First-principles data

We ran PBEsol on SnGe3Se4 (Pm) and found that its average Se-site bond length (6 nearest neighbors) is 2.856 angstrom. We ran PBEsol on Mg3ZnSe4 (C2/m) and found that its average Se-site bond length (6 nearest neighbors) is 2.705 angstrom. We ran r²SCAN on SnGeSb4Se8 (P2/m) and found that its average Se-site bond length (6 nearest neighbors) is 3.106 angstrom.